First-principles data

[DFT-PBEsol] Cu (space group No. 225), lead impurity atom on the (111) facet, unreconstructed vicinal (332), close-packed B-type steps (triangular microfacet), terrace width 11.7 Å, one Pb per 7.6 Å of step length, Pb adatom at an hcp terrace site: z − z(unrelaxed terrace) = 2.13 angstrom, shortest Pb-Cu interatomic distance = 2.64 angstrom